Co₂MnN₃ in R3m by r2SCAN → bulk modulus 237 GPa
AcGe₃ in P6₃/mmc by r2SCAN → formation energy -0.45 eV/atom
AcAsS in Pnma by r2SCAN → density 7.01 g/cm³, energy above competing phases 19 meV/atom, cohesive energy 5.00 eV/atom, states at Fermi level 0.00 per eV per atom
Ca₃NiP₂ in Pnma by r2SCAN → surface energy of the lowest termination of the easiest face 0.64 J/m², work function of the lowest termination of the easiest face 2.64 eV